Calculated properties

According to DFT-r2SCAN, a Sn_B center in cubic boron arsenide (charge +1) (remark: such values missed their lab check, which had only other elements) has an average change in boron 1s binding energy from its perfect-crystal value for 11 atoms 3.5 Å from the defect center (initial-state approximation) of 0.46 eV.

According to DFT-r2SCAN, C on N's site next to a vacancy of N in BN [F-43m] (charge +2) (remark: such values missed their lab check, which had only other elements) has an initial-state shift in B 1s core-electron binding energy (ΔCEBE) from its perfect-crystal value, for a single atom 1.2 Å from the defect center of 0.52 eV, an average change in boron 1s binding energy from its perfect-crystal value for 2 atoms 2.0 Å from the defect center (initial-state approximation) of -0.04 eV, an average change in boron 1s binding energy from its perfect-crystal value for 2 atoms 2.3 Å from the defect center (initial-state approximation) of 2.01 eV, an initial-state shift in B 1s core-electron binding energy (ΔCEBE) from its perfect-crystal value, for a single atom 2.7 Å from the defect center of 0.37 eV and an initial-state shift in B 1s core-electron binding energy (ΔCEBE) from its perfect-crystal value, for a single atom 3.0 Å from the defect center of 2.11 eV.